* NiCoFe (#62): HSE06 hybrid DFT (remark: doubtful: it includes the strain energy of another functional's geometry) enthalpy of formation -0.01 eV atom⁻¹
* CuAu₇Ag₂ (#6): DFT (PBEsol) enthalpy of formation -0.03 eV atom⁻¹
* InPt₆Mg₅ (#71): DFT-LDA (remark: doubtful: it includes the strain energy of another functional's geometry) enthalpy of formation -0.79 eV atom⁻¹
* Ga₅RhZr₃ (#189): DFT (PBEsol) enthalpy of formation -0.73 eV atom⁻¹